Relaxed structures from a DFT study of In on Si's site near the interface of amorphous SiO2 on amorphous InGaZnO4

They can include metastable forms and reference structures, such as a clean host or a free molecule. Learned potentials proposed many of the starting structures, and made any amorphous part.

A periodic cell (Ga20In21O150Si34Zn20, charge -1), relaxed in r2SCAN:
245
Lattice="11 0 0 0 11 0 0 0 26.3236" pbc="T T T"
O 6.876 4.55 0.078
Si 9.294 10.082 0.103
O 4.705 10.308 0.126
O 7.6 9.973 0.162
O 9.727 0.564 0.408
O 6.689 1.897 0.393
O 1.533 7.482 0.539
Zn 8.818 2.163 0.626
O 4.612 3.774 0.578
Zn 0.44 5.79 0.602
Ga 6.265 0.162 0.737
O 2.138 2.505 0.74
O 2.049 10.428 0.821
In 5.401 5.816 0.967
O 9.539 6.043 1.012
O 6.654 7.48 1.171
O 9.982 9.063 1.191
In 8.647 7.584 1.949
Ga 0.926 8.747 1.917
Zn 3.001 3.888 1.988
In 1.903 1.011 2.22
O 9.057 3.237 2.201
O 1.068 4.743 2.201
O 6.089 10.797 2.504
O 4.322 5.412 2.707
Zn 4.639 9.392 2.704
O 2.713 8.472 2.839
Ga 10.7 3.622 2.889
O 10.952 7.495 3.095
O 6.03 2.86 3.165
O 0.748 10.266 3.156
O 0.462 2.027 3.349
O 3.528 10.94 3.318
O 3.165 2.545 3.442
Zn 7.887 2.5 3.519
O 8.177 8.562 3.716
Ga 5.597 4.527 3.801
Zn 3.677 7.013 3.756
O 7.058 5.651 3.926
Zn 0.807 5.929 3.918
Zn 7.422 10.305 3.906
In 5.06 1.217 4.008
O 5.158 8.225 4.239
Ga 2.264 9.857 4.171
O 8.585 0.833 4.259
O 10.379 4.55 4.515
In 10.673 0.618 4.696
In 9.981 8.196 4.825
O 2.437 6.141 4.925
Zn 6.846 7.415 4.902
Ga 2.611 2.224 5.183
O 6.153 10.893 5.285
O 1.81 0.573 5.4
In 8.426 4.967 5.42
O 4.814 4.612 5.46
O 7.323 3.167 5.571
O 2.715 9.004 5.707
O 10.713 9.825 5.771
O 4.316 1.917 5.927
O 8.623 6.987 5.902
Zn 5.033 9.31 5.968
O 0.218 6.997 6.115
O 10.138 1.899 6.309
O 1.915 3.575 6.261
Ga 3.194 5.003 6.274
In 7.962 1.274 6.392
Zn 10.922 3.685 6.36
Ga 1.911 7.546 6.532
Ga 5.666 3.518 6.75
O 6.247 7.936 6.906
O 9.485 4.779 7.301
O 8.284 10.444 7.284
In 2.09 10.498 7.261
O 3.021 6.389 7.44
Ga 10.053 6.629 7.551
O 4.296 10.155 7.581
Ga 4.598 0.962 7.688
O 6.2 1.857 7.652
O 6.654 4.918 7.658
Zn 10.134 9.827 7.65
Ga 7.568 8.843 7.808
O 4.052 3.932 7.89
O 2.838 1.283 8.233
O 1.603 8.624 8.172
Zn 10.417 1.674 8.332
O 9.256 8.14 8.332
O 0.406 0.041 8.406
Ga 2.451 3.058 8.438
Zn 5.747 6.62 8.395
O 8.536 2.197 8.484
Ga 8.012 4.023 8.616
O 0.609 3.27 8.68
O 0.404 6.158 8.796
In 2.363 6.948 9.414
O 4.41 7.632 9.437
Ga 6.89 1.47 9.529
O 6.923 9.187 9.508
O 5.13 0.694 9.709
Ga 10.836 4.651 9.68
Zn 4.893 4.116 9.827
In 4.839 9.584 9.802
O 6.672 3.332 9.939
O 8.996 4.906 9.927
Zn 1.016 9.626 9.953
O 3.184 3.058 10.226
O 6.383 6.216 10.425
O 3.619 5.559 10.576
O 2.88 10.109 10.681
O 10.341 10.303 10.66
In 8.546 9.301 10.8
In 3.153 1.121 10.864
O 7.806 0.777 10.989
O 1.475 7.998 11.083
Ga 7.995 5.859 11.237
O 9.881 2.609 11.305
O 0.719 4.955 11.253
Ga 4.87 6.72 11.39
Ga 10.535 0.898 11.611
Zn 2.552 4.275 11.591
O 9.108 7.272 11.593
O 1.275 1.51 11.849
In 7.847 2.814 11.831
O 4.774 8.529 11.984
In 0.251 6.859 12.324
O 5.764 2.514 12.377
Zn 10.945 3.698 12.586
O 7.598 4.729 12.617
O 7.643 9.402 12.632
In 2.736 8.968 12.742
O 3.639 0.994 12.921
O 4.628 5.746 13.12
O 9.943 0.062 13.2
Zn 7.906 0.261 13.154
O 2.257 6.93 13.419
O 5.973 0.073 13.546
Si 5.114 1.461 13.483
O 2.492 4.228 13.479
O 10.501 5.363 13.547
O 10.505 8.44 13.529
Ga 5.814 9.179 13.489
Zn 8.546 7.886 13.605
O 1.372 10.29 13.787
O 8.255 2.087 13.888
Si 3.158 5.657 13.93
In 1.841 1.533 13.955
In 5.929 4.109 13.968
Si 10.792 9.934 14.031
O 10.924 2.502 14.097
O 6.663 7.786 14.264
O 4.063 9.223 14.495
O 5.002 2.36 14.778
Si 9.492 2.496 14.881
Si 9.96 5.41 15.069
O 8.99 6.683 15.196
O 9.227 4.006 15.405
O 3.458 5.691 15.528
O 10.22 10.037 15.556
O 6.368 4.752 15.774
O 2.141 1.929 15.889
In 7.034 6.58 15.871
O 0.202 5.568 16.091
Si 4.042 9.643 16.082
O 9.616 1.518 16.161
O 5.353 10.563 16.284
O 2.719 10.462 16.524
Si 9.432 10.979 16.613
O 7.849 10.68 16.67
Si 3.622 5.13 17.048
Si 2.492 0.976 17.112
O 4.306 3.695 17.095
O 4.176 8.41 17.108
Si 6.438 0.143 17.313
O 6.301 1.756 17.434
O 6.705 7.629 17.519
Si 0.611 5.479 17.63
O 2.142 4.992 17.722
Si 4.947 2.508 17.939
O 3.801 1.364 18.002
O 4.507 6.093 18.014
Si 5.205 7.557 18.041
O 10.029 10.72 18.087
O 1.293 1.016 18.198
O 0.502 6.971 18.28
O 10.609 4.505 18.474
O 6.234 10.543 18.817
Si 10.949 0.696 18.987
O 10.063 2.027 19.274
O 5.314 3.092 19.425
O 5.38 8.138 19.564
Si 10.332 3.54 19.74
Si 1.053 7.375 19.73
O 2.49 8.134 19.663
Si 5.653 9.677 20.033
O 0.316 10.997 20.39
O 3.083 4.035 20.455
O 0.028 8.37 20.497
O 1.253 6.026 20.596
O 4.154 10.055 20.56
O 0.625 3.493 20.703
Si 4.666 3.864 20.665
O 9.092 4.074 20.672
O 5.226 5.376 20.887
Si 3.201 8.81 20.966
Si 1.725 4.578 21.106
Si 0.487 9.701 21.317
O 6.592 9.842 21.338
O 3.908 7.623 21.842
O 2.005 9.471 21.835
O 4.926 3.027 22.03
Si 4.941 6.408 22.098
Si 8.783 3.952 22.254
O 7.51 3 22.521
O 6.393 6.998 22.459
O 10.628 9.916 22.645
O 1.88 4.718 22.708
O 8.813 8.046 22.865
Si 6.604 10.384 22.874
O 5.959 0.863 22.991
Si 6.061 2.463 23.019
O 10.113 3.434 23.016
O 8.468 5.405 22.965
Si 7.785 6.865 23.22
O 8.174 10.595 23.247
O 4.347 5.531 23.36
Si 9.322 9.487 23.436
Si 2.891 5.04 23.911
O 5.908 9.373 23.905
O 5.768 2.988 24.529
Si 10.527 3.443 24.586
O 0.694 2.353 24.84
O 2.936 3.67 24.793
O 2.345 6.321 24.763
O 7.53 6.888 24.837
O 9.688 9.401 25.003
O 2.948 0.906 25.142
O 2.816 9.071 25.103
O 10.867 4.934 25.183
O 9.094 3.177 25.343
Si 2.207 2.356 25.445
In 8.68 5.273 25.668
Si 2.736 7.561 25.733
In 6.161 8.44 25.67
Si 3.118 10.464 25.922
Si 5.925 3.236 26.116
O 4.289 7.275 26.223

A periodic cell (Ga20In21O150Si34Zn20, charge -1), relaxed in r2SCAN:
245
Lattice="11 0 0 0 11 0 0 0 26.3236" pbc="T T T"
O 6.88 4.547 0.029
Si 9.28 10.069 0.124
O 4.729 10.315 0.061
O 7.59 9.973 0.206
O 9.739 0.555 0.358
O 6.704 1.895 0.372
O 4.626 3.763 0.542
O 1.53 7.501 0.519
Zn 8.833 2.155 0.589
Zn 0.437 5.804 0.592
Ga 6.252 0.172 0.734
O 2.156 2.519 0.722
O 2.084 10.453 0.802
In 5.39 5.801 0.929
O 9.533 6.05 0.981
O 6.635 7.466 1.152
O 9.971 9.072 1.225
In 8.617 7.572 1.921
Ga 0.92 8.732 1.921
Zn 2.984 3.898 1.986
In 1.907 1.017 2.2
O 9.044 3.243 2.158
O 1.055 4.744 2.181
O 6.049 10.799 2.497
O 4.302 5.411 2.676
Zn 4.62 9.389 2.727
O 2.722 8.476 2.828
Ga 10.688 3.618 2.852
O 5.998 2.859 3.137
O 10.96 7.474 3.076
O 0.743 10.259 3.135
O 0.435 2.014 3.299
O 3.514 10.948 3.332
O 3.126 2.55 3.438
Zn 7.861 2.516 3.471
O 8.148 8.565 3.674
Ga 5.577 4.529 3.775
Zn 3.666 7.01 3.751
O 7.038 5.649 3.879
Zn 0.791 5.91 3.926
Zn 7.421 10.315 3.863
In 5.046 1.223 4.008
O 8.566 0.854 4.214
Ga 2.244 9.869 4.169
O 5.147 8.223 4.268
O 10.374 4.518 4.492
In 10.648 0.633 4.665
In 9.954 8.183 4.775
O 2.432 6.122 4.911
Zn 6.842 7.414 4.89
Ga 2.567 2.214 5.179
O 6.184 10.91 5.275
O 1.756 0.564 5.405
O 4.801 4.619 5.441
In 8.428 4.952 5.361
O 7.309 3.18 5.531
O 2.65 9.001 5.693
O 10.554 9.85 5.726
O 8.594 6.963 5.829
O 4.273 1.91 5.897
Zn 5.06 9.319 5.975
O 0.192 6.975 6.051
In 7.937 1.265 6.349
O 10.103 1.881 6.31
O 1.884 3.576 6.267
Ga 3.182 5.002 6.275
Zn 10.884 3.666 6.373
Ga 1.878 7.53 6.504
Ga 5.666 3.546 6.725
O 6.263 7.974 6.957
O 9.454 4.79 7.276
In 2.058 10.481 7.292
O 3.022 6.41 7.424
Ga 10.03 6.629 7.496
O 4.258 10.162 7.527
O 8.193 10.54 7.476
Ga 4.559 0.974 7.645
O 6.173 1.89 7.571
Zn 10.065 9.836 7.605
O 6.615 4.925 7.681
O 4.025 3.935 7.871
Ga 7.545 8.874 7.926
O 1.517 8.6 8.114
O 2.783 1.303 8.185
O 9.246 8.136 8.25
O 0.329 0.014 8.419
Zn 10.362 1.663 8.368
Ga 2.412 3.073 8.412
Zn 5.727 6.643 8.385
O 8.505 2.251 8.475
Ga 7.976 4.051 8.636
O 0.57 3.266 8.704
O 0.401 6.162 8.736
Ga 6.85 1.498 9.403
In 2.327 7.005 9.391
O 4.399 7.66 9.451
O 5.099 0.723 9.574
O 6.913 9.133 9.646
Ga 10.825 4.697 9.652
Zn 4.858 4.15 9.787
In 4.816 9.634 9.82
O 8.99 4.914 9.926
Zn 0.884 9.628 9.938
O 6.618 3.305 9.978
O 3.142 3.063 10.218
O 6.338 6.153 10.421
O 2.766 10.12 10.396
O 3.547 5.576 10.548
In 3.092 1.099 10.787
O 7.675 0.734 10.864
O 10.389 10.414 10.886
In 8.44 9.681 10.969
O 1.438 8.031 11.066
Ga 7.986 5.888 11.219
O 0.633 4.994 11.272
Ga 4.82 6.771 11.307
O 9.908 2.495 11.426
Zn 2.45 4.292 11.552
O 9.042 7.32 11.654
Ga 10.752 0.921 11.944
In 7.851 2.612 11.852
O 4.777 8.553 11.974
O 1.481 1.604 12.139
O 4.105 0.246 12.371
In 0.219 6.954 12.351
O 7.644 4.611 12.507
O 5.788 2.388 12.642
Zn 10.748 3.815 12.594
In 2.795 9.118 12.692
O 7.672 9.546 12.866
O 4.565 5.719 13.037
Si 4.977 1.142 13.404
O 2.256 6.972 13.387
O 9.995 0.094 13.457
O 2.433 4.263 13.49
Ga 5.818 9.149 13.547
O 10.432 5.457 13.593
Zn 8.531 7.862 13.603
In 5.933 4.188 13.7
O 10.459 8.435 13.661
Zn 7.978 0.222 13.834
O 1.419 10.2 13.8
Si 3.128 5.708 13.904
O 6.038 0.057 13.99
O 8.292 2.138 14.009
O 6.602 7.568 14.043
O 10.93 2.659 14.15
In 2.004 2.142 14.232
Si 10.882 9.902 14.174
O 4.038 1.9 14.452
O 4.099 9.171 14.546
Si 9.535 2.576 14.988
Si 9.939 5.487 15.134
O 8.91 6.705 15.297
O 9.239 4.075 15.531
O 3.465 5.698 15.495
O 6.274 4.576 15.585
In 6.909 6.44 15.742
O 10.36 10.031 15.729
O 0.227 5.669 16.094
Si 3.987 9.621 16.117
O 9.688 1.552 16.229
O 1.764 1.989 16.245
O 5.335 10.433 16.45
O 2.704 10.526 16.485
O 7.872 10.759 16.518
Si 9.48 0.01 16.67
O 4.257 3.646 17.004
Si 3.626 5.118 17.009
O 4.001 8.369 17.145
O 6.589 7.684 17.248
Si 6.477 0.13 17.298
Si 2.382 0.934 17.256
O 6.222 1.738 17.344
Si 0.635 5.547 17.633
O 2.16 5.033 17.711
Si 4.891 2.492 17.917
O 4.58 6.044 17.947
Si 5.167 7.566 17.951
O 3.737 1.374 18.065
O 9.883 10.758 18.206
O 0.549 7.032 18.295
O 1.323 0.681 18.465
O 10.622 4.578 18.467
O 6.454 10.577 18.831
Si 10.87 0.658 19.122
O 10.111 2.086 19.239
O 5.323 3.14 19.355
O 5.495 8.143 19.454
O 2.564 8.183 19.64
Si 10.352 3.595 19.72
Si 1.138 7.416 19.734
Si 5.789 9.662 19.978
O 3.099 3.976 20.456
O 0.126 8.39 20.54
O 4.288 10.083 20.464
O 0.032 0.027 20.599
Si 4.69 3.872 20.633
O 1.371 6.053 20.566
O 0.636 3.542 20.686
O 9.109 4.113 20.658
O 5.186 5.408 20.841
Si 3.28 8.901 20.913
Si 1.765 4.59 21.093
O 6.69 9.776 21.311
Si 0.521 9.72 21.394
O 2.103 9.648 21.737
O 3.966 7.708 21.807
O 5.006 3.029 21.978
Si 4.945 6.444 22.061
Si 8.821 3.962 22.243
O 6.419 6.979 22.41
O 7.571 2.987 22.504
O 1.889 4.732 22.694
O 8.836 8.018 22.849
O 10.801 9.739 22.822
Si 6.722 10.369 22.828
O 6.054 0.842 22.92
Si 6.12 2.444 22.981
O 10.159 3.454 22.992
O 8.48 5.396 22.979
Si 7.788 6.859 23.21
O 8.305 10.587 23.164
O 4.342 5.572 23.321
Si 9.38 9.427 23.464
Si 2.897 5.068 23.894
O 6.039 9.374 23.88
O 5.791 2.952 24.49
Si 10.555 3.454 24.568
O 2.342 6.349 24.737
O 0.722 2.366 24.82
O 2.956 3.699 24.775
O 7.513 6.884 24.82
O 9.617 9.318 25.049
O 2.974 0.931 25.114
O 2.819 9.091 25.076
O 10.884 4.944 25.17
O 9.118 3.177 25.311
Si 2.233 2.378 25.428
In 8.687 5.271 25.634
Si 2.734 7.583 25.714
In 6.165 8.451 25.662
Si 3.135 10.485 25.892
Si 5.939 3.227 26.078
O 4.286 7.285 26.197

A periodic cell (Ga20In21O150Si34Zn20, charge -1), relaxed in r2SCAN:
245
Lattice="11 0 0 0 11 0 0 0 26.3236" pbc="T T T"
O 6.89 4.546 0.032
Si 9.298 10.068 0.123
O 4.742 10.317 0.063
O 7.607 9.973 0.209
O 9.756 0.558 0.333
O 6.721 1.897 0.383
O 1.554 7.507 0.535
Zn 8.854 2.153 0.595
O 4.636 3.762 0.551
Zn 0.457 5.814 0.591
Ga 6.268 0.172 0.731
O 2.166 2.519 0.733
O 2.104 10.453 0.82
In 5.403 5.803 0.931
O 9.555 6.061 0.984
O 6.654 7.463 1.152
O 9.992 9.085 1.234
In 8.636 7.581 1.921
Ga 0.954 8.75 1.942
Zn 3 3.902 1.997
O 9.068 3.263 2.146
In 1.93 1.023 2.218
O 1.077 4.755 2.18
O 6.062 10.807 2.495
O 4.317 5.426 2.679
Zn 4.623 9.408 2.732
Ga 10.71 3.628 2.849
O 2.738 8.5 2.853
O 6.021 2.887 3.126
O 10.98 7.488 3.081
O 0.766 10.273 3.162
O 0.45 2.025 3.299
O 3.137 2.557 3.449
O 3.536 10.963 3.36
Zn 7.885 2.55 3.468
O 8.16 8.577 3.666
Ga 5.605 4.554 3.774
Zn 3.682 7.026 3.752
Zn 7.46 10.338 3.842
O 7.071 5.668 3.867
Zn 0.812 5.921 3.918
In 5.078 1.246 3.996
O 8.593 0.884 4.197
Ga 2.261 9.906 4.221
O 5.167 8.237 4.265
O 10.395 4.536 4.488
In 10.675 0.652 4.677
In 9.964 8.192 4.773
O 2.445 6.143 4.911
Zn 6.861 7.426 4.881
Ga 2.595 2.206 5.203
O 6.233 10.938 5.264
O 1.777 0.561 5.443
O 4.837 4.671 5.443
In 8.455 4.976 5.368
O 7.338 3.209 5.517
O 2.656 9.013 5.732
O 10.469 9.881 5.727
O 8.6 6.983 5.835
O 4.327 1.955 5.876
Zn 5.099 9.339 5.947
O 0.191 6.979 6.055
In 7.955 1.273 6.328
O 10.116 1.916 6.301
O 1.915 3.599 6.262
Ga 3.207 5.026 6.265
Zn 10.912 3.696 6.361
Ga 1.875 7.538 6.505
Ga 5.697 3.577 6.714
O 6.278 7.987 6.955
O 9.486 4.815 7.289
O 3.005 6.412 7.433
In 2.13 10.473 7.416
Ga 10.042 6.66 7.514
O 4.328 10.195 7.485
Ga 4.607 1.009 7.619
O 6.217 1.929 7.551
Zn 10.065 9.877 7.617
O 8.17 10.594 7.552
O 6.65 4.946 7.685
O 4.066 3.976 7.874
Ga 7.548 8.896 7.925
O 2.83 1.375 8.1
O 1.473 8.577 8.118
Zn 10.395 1.695 8.344
O 9.25 8.169 8.257
O 0.336 0.044 8.421
Ga 2.444 3.12 8.396
Zn 5.749 6.651 8.384
O 8.541 2.267 8.479
Ga 7.997 4.056 8.638
O 0.601 3.299 8.7
O 0.386 6.211 8.794
Ga 6.902 1.482 9.374
In 2.34 7.029 9.398
O 5.148 0.736 9.539
O 4.416 7.659 9.452
Ga 10.832 4.707 9.653
O 6.903 9.091 9.655
Zn 4.886 4.142 9.789
In 4.819 9.652 9.773
O 8.999 4.905 9.945
O 6.647 3.291 9.977
Zn 0.883 9.621 9.951
O 2.758 10.224 9.963
O 3.162 3.061 10.214
O 6.329 6.121 10.442
O 3.53 5.582 10.55
In 3.065 1.081 10.727
O 7.698 0.708 10.856
O 10.381 10.366 10.886
In 8.432 9.65 10.957
O 1.527 8.089 11.147
Ga 7.98 5.854 11.238
O 0.646 4.989 11.279
Ga 4.81 6.757 11.304
O 9.908 2.479 11.426
Zn 2.463 4.275 11.553
O 9.053 7.283 11.66
In 7.848 2.589 11.837
Ga 10.73 0.89 11.92
O 4.721 8.511 12.009
O 1.468 1.54 12.107
O 4.078 0.164 12.276
In 0.212 6.933 12.323
O 7.631 4.574 12.522
O 5.767 2.326 12.605
Zn 10.761 3.793 12.592
In 2.777 8.954 12.89
O 7.687 9.5 12.867
O 4.54 5.661 13.047
Si 4.941 1.064 13.325
O 9.996 0.067 13.45
O 2.421 4.19 13.495
O 2.221 6.89 13.451
Ga 5.826 9.091 13.532
O 10.438 5.434 13.587
Zn 8.55 7.827 13.609
In 5.907 4.115 13.686
O 10.486 8.411 13.66
Zn 7.957 0.189 13.812
Si 3.116 5.623 13.929
O 1.427 10.192 13.854
O 6.003 10.988 13.929
O 8.275 2.095 14.005
O 6.607 7.511 14.021
O 10.92 2.619 14.139
In 1.974 2.042 14.212
Si 10.877 9.883 14.182
O 4.002 1.799 14.387
O 4.113 9.094 14.606
Si 9.523 2.542 14.976
Si 9.943 5.455 15.127
O 8.911 6.672 15.293
O 9.231 4.045 15.511
O 3.462 5.637 15.515
O 6.259 4.513 15.568
In 6.907 6.374 15.717
O 10.345 10.002 15.731
O 0.226 5.626 16.096
O 9.686 1.528 16.224
O 1.774 1.928 16.235
Si 4.004 9.58 16.167
O 5.343 10.42 16.444
O 2.708 10.467 16.525
O 7.869 10.738 16.513
Si 9.475 10.989 16.671
O 4.254 3.597 17.021
Si 3.623 5.068 17.032
O 6.607 7.599 17.244
O 4.038 8.341 17.203
Si 6.484 0.102 17.308
Si 2.383 0.891 17.269
O 6.226 1.706 17.374
Si 0.63 5.513 17.637
O 2.154 4.991 17.727
Si 4.889 2.451 17.943
O 4.579 5.994 17.968
Si 5.199 7.503 17.976
O 3.737 1.33 18.081
O 9.876 10.739 18.208
O 0.551 7.003 18.29
O 1.317 0.656 18.474
O 10.614 4.551 18.473
O 6.469 10.523 18.828
Si 10.862 0.636 19.129
O 10.107 2.064 19.246
O 5.316 3.105 19.378
O 5.548 8.083 19.474
O 2.567 8.142 19.639
Si 10.351 3.572 19.73
Si 1.135 7.388 19.732
Si 5.81 9.614 19.983
O 4.301 10.033 20.441
O 3.1 3.965 20.475
O 0.127 8.372 20.531
O 0.02 0.004 20.605
O 1.353 6.028 20.571
O 0.639 3.516 20.692
Si 4.689 3.849 20.653
O 9.11 4.093 20.665
O 5.2 5.381 20.854
Si 3.283 8.868 20.906
Si 1.759 4.571 21.106
O 6.701 9.76 21.318
Si 0.524 9.697 21.392
O 2.11 9.631 21.72
O 3.966 7.681 21.806
O 5.004 3.007 21.998
Si 4.952 6.423 22.068
Si 8.824 3.95 22.252
O 6.421 6.967 22.42
O 7.573 2.975 22.514
O 1.885 4.726 22.706
O 8.841 8.005 22.849
O 10.817 9.709 22.826
Si 6.738 10.356 22.834
O 6.067 0.827 22.93
Si 6.126 2.429 22.996
O 10.166 3.446 22.998
O 8.484 5.386 22.978
Si 7.794 6.847 23.215
O 8.322 10.574 23.164
O 4.343 5.557 23.327
Si 9.393 9.409 23.467
Si 2.897 5.065 23.904
O 6.056 9.361 23.884
O 5.796 2.938 24.503
Si 10.563 3.453 24.574
O 2.35 6.351 24.743
O 0.729 2.364 24.829
O 2.96 3.699 24.787
O 7.526 6.874 24.825
O 2.98 0.93 25.125
O 2.829 9.094 25.084
O 9.626 9.3 25.053
O 10.896 4.942 25.174
O 9.125 3.179 25.315
Si 2.239 2.376 25.44
In 8.7 5.269 25.65
Si 2.749 7.585 25.721
In 6.183 8.447 25.669
Si 3.147 10.486 25.902
Si 5.95 3.224 26.09
O 4.302 7.285 26.196

A periodic cell (Ga20In21O150Si34Zn20, net moment 1 μB), relaxed in r2SCAN:
245
Lattice="11 0 0 0 11 0 0 0 26.3236" pbc="T T T"
O 6.869 4.553 0.11
O 7.597 9.978 0.148
Si 9.294 10.093 0.094
O 4.688 10.304 0.147
O 9.723 0.571 0.426
O 6.677 1.902 0.402
O 1.523 7.487 0.544
Zn 8.809 2.168 0.628
O 4.598 3.785 0.594
Zn 0.431 5.799 0.603
Ga 6.26 0.164 0.731
O 2.12 2.514 0.749
O 2.026 10.427 0.827
In 5.391 5.83 0.971
O 9.532 6.048 1.032
O 6.645 7.496 1.179
O 9.976 9.066 1.18
Ga 0.909 8.768 1.906
Zn 2.995 3.899 1.983
In 8.639 7.599 1.953
In 1.88 1.022 2.218
O 9.06 3.24 2.206
O 1.064 4.758 2.213
O 6.079 10.812 2.502
O 4.313 5.432 2.716
Zn 4.616 9.412 2.674
O 2.689 8.486 2.839
Ga 10.694 3.639 2.899
O 10.937 7.52 3.106
O 6.028 2.883 3.173
O 0.727 10.286 3.163
O 3.509 10.954 3.313
O 0.476 2.059 3.387
O 3.17 2.561 3.441
Zn 7.881 2.512 3.516
Zn 3.661 7.031 3.747
O 8.17 8.572 3.731
Ga 5.587 4.548 3.804
O 7.048 5.675 3.945
Zn 0.802 5.952 3.901
Zn 7.403 10.316 3.902
In 5.042 1.236 3.989
O 5.138 8.253 4.22
Ga 2.25 9.867 4.166
O 8.574 0.842 4.26
O 10.363 4.579 4.524
In 10.66 0.625 4.696
In 9.974 8.213 4.839
O 2.419 6.172 4.938
Zn 6.823 7.439 4.89
Ga 2.587 2.24 5.167
O 6.132 10.918 5.282
O 1.8 0.587 5.404
In 8.41 4.997 5.432
O 4.8 4.633 5.464
O 7.313 3.187 5.583
O 2.703 9.02 5.71
O 10.724 9.836 5.793
O 4.298 1.938 5.922
O 8.614 7.02 5.949
Zn 5.002 9.333 5.94
O 0.203 7.019 6.146
O 10.124 1.911 6.308
O 1.902 3.586 6.266
Zn 10.903 3.7 6.341
Ga 3.177 5.014 6.268
In 7.941 1.281 6.377
Ga 1.907 7.554 6.528
Ga 5.653 3.524 6.737
O 6.207 7.943 6.884
O 8.271 10.435 7.241
O 9.468 4.794 7.318
In 2.053 10.51 7.253
O 3.009 6.391 7.452
O 6.181 1.857 7.646
Ga 10.026 6.654 7.565
O 4.279 10.167 7.575
Ga 4.57 0.98 7.652
O 6.638 4.928 7.653
Zn 10.107 9.848 7.659
Ga 7.539 8.847 7.77
O 4.04 3.932 7.897
O 2.818 1.286 8.239
O 1.609 8.633 8.188
Zn 10.401 1.689 8.317
O 0.384 0.051 8.428
Ga 2.43 3.063 8.425
Zn 5.722 6.619 8.354
O 9.218 8.159 8.389
O 8.515 2.195 8.477
Ga 8.004 4.026 8.593
O 0.592 3.28 8.676
O 0.368 6.183 8.83
In 2.341 6.943 9.415
Ga 6.863 1.475 9.507
O 4.402 7.631 9.452
O 6.887 9.212 9.467
O 5.104 0.712 9.71
Ga 10.828 4.651 9.681
In 4.809 9.609 9.741
Zn 4.866 4.099 9.809
O 6.658 3.344 9.925
O 8.984 4.861 9.949
Zn 1.009 9.616 9.947
O 3.146 3.067 10.231
O 6.397 6.249 10.406
O 3.623 5.561 10.6
In 8.54 9.187 10.72
O 2.871 10.107 10.687
O 10.312 10.242 10.659
In 3.147 1.125 10.849
O 7.797 0.791 10.967
O 1.476 7.987 11.099
Ga 7.984 5.84 11.216
O 9.885 2.583 11.293
O 0.715 4.94 11.264
Ga 4.867 6.776 11.311
Ga 10.504 0.855 11.569
Zn 2.551 4.28 11.611
O 9.107 7.232 11.597
O 1.249 1.45 11.84
In 7.849 2.813 11.781
O 4.76 8.534 11.998
O 5.728 2.505 12.303
In 0.257 6.841 12.332
Zn 10.933 3.671 12.571
O 7.559 4.724 12.61
O 7.592 9.35 12.554
In 2.732 8.981 12.731
O 3.626 1.004 12.926
Zn 7.895 0.231 13.027
O 9.928 0.04 13.188
O 4.66 5.813 13.161
O 5.981 0.1 13.518
Si 5.108 1.476 13.452
O 2.536 4.277 13.5
O 10.465 5.343 13.535
O 2.257 6.967 13.459
O 10.472 8.406 13.535
Ga 5.796 9.212 13.465
Zn 8.524 7.892 13.572
O 8.235 2.059 13.82
In 5.851 4.132 13.797
O 1.344 10.245 13.813
In 1.779 1.445 13.926
Si 3.172 5.707 13.951
Si 10.757 9.904 14.027
O 10.907 2.515 14.114
O 6.671 7.899 14.375
O 4.075 9.287 14.498
O 5.043 2.435 14.724
Si 9.443 2.466 14.837
Si 9.899 5.378 15.044
O 8.912 6.645 15.162
O 9.121 3.985 15.352
O 10.171 10.01 15.543
O 3.515 5.737 15.555
O 6.68 4.633 15.663
O 2.199 1.813 15.831
In 7.011 6.684 15.919
O 9.56 1.504 16.127
O 0.111 5.532 16.09
Si 4.151 9.67 16.09
O 5.381 10.706 16.246
Si 9.429 10.971 16.615
O 2.837 10.396 16.7
O 7.856 10.646 16.761
O 4.548 8.386 16.984
Si 2.553 0.965 17.124
O 4.573 3.898 17.055
Si 3.537 5.135 17.073
Si 6.451 0.213 17.331
O 6.376 1.831 17.441
O 2.058 4.715 17.582
Si 0.584 5.391 17.61
O 6.637 6.938 17.818
O 3.837 1.54 17.943
Si 5.035 2.617 17.928
O 10.104 10.726 18.052
O 1.355 1.047 18.205
O 4.093 6.201 18.162
O 0.658 6.897 18.226
Si 5.155 7.432 18.155
O 10.547 4.511 18.494
O 6.165 10.605 18.815
Si 0.001 0.701 18.975
O 10.091 2.014 19.262
O 5.357 3.16 19.43
O 5.382 8.195 19.57
Si 1.123 7.358 19.695
O 2.526 8.176 19.657
Si 10.309 3.526 19.758
Si 5.621 9.735 20.049
O 3.079 3.974 20.448
O 0.052 8.34 20.424
O 0.355 10.975 20.361
O 1.333 6.023 20.575
O 4.128 10.094 20.593
O 0.609 3.512 20.707
Si 4.665 3.88 20.681
O 9.062 4.032 20.685
O 5.169 5.412 20.889
Si 3.191 8.833 20.997
Si 1.74 4.564 21.107
Si 0.471 9.669 21.282
O 6.577 9.892 21.337
O 3.91 7.654 21.863
O 1.97 9.444 21.856
O 4.943 3.045 22.037
Si 4.925 6.427 22.124
Si 8.774 3.938 22.274
O 6.387 6.997 22.462
O 7.514 2.978 22.558
O 10.574 9.901 22.577
O 1.891 4.714 22.705
O 8.794 8.042 22.88
Si 6.582 10.397 22.891
O 5.929 0.871 23.033
Si 6.055 2.469 23.048
O 10.115 3.439 23.025
O 8.456 5.399 22.964
Si 7.774 6.855 23.23
O 8.151 10.597 23.265
O 4.34 5.545 23.381
Si 9.303 9.489 23.429
Si 2.882 5.044 23.923
O 5.883 9.368 23.901
O 5.752 3.012 24.547
Si 10.519 3.446 24.597
O 0.683 2.353 24.85
O 2.924 3.676 24.805
O 2.327 6.327 24.765
O 7.514 6.876 24.846
O 9.706 9.431 24.989
O 2.803 9.076 25.107
O 2.94 0.911 25.158
O 10.858 4.936 25.196
O 9.082 3.183 25.348
Si 2.195 2.359 25.454
In 8.67 5.273 25.69
Si 2.723 7.565 25.736
In 6.151 8.441 25.668
Si 3.103 10.465 25.931
Si 5.914 3.245 26.136
O 4.277 7.28 26.224
